Simulation summary

Mn4Sr4O11 in Cm, no. 8 was studied in r2SCAN+U, where its cell volume per atom equals 12 Å^3/atom.
MgCs2BrCl3 in Pnma, no. 62 was studied in HSEsol, where its heat of formation equals -2.1 eV per atom.
K3P7S19 in P1 was studied in r2SCAN+rVV10, where its volumetric mass density equals 2.25 g/cc, its decomposition energy (negative if stable) equals 33 meV/atom and its E_coh equals 3.43 eV per atom.
NiMgH2 in P4/mmm, no. 123 was studied in r²SCAN, where its cell volume per atom equals 8 Å^3/atom.